With r²SCAN with HSE06's shift, we obtain for amorphous Ge15S50Te35 (remark: a learned potential made the glass) an index of refraction at 1550 nm of 3.147. With r²SCAN with HSE06's shift, we obtain for amorphous As50Sb16Te34 (remark: a learned potential made the glass) an index of refraction at 1550 nm of 4.559.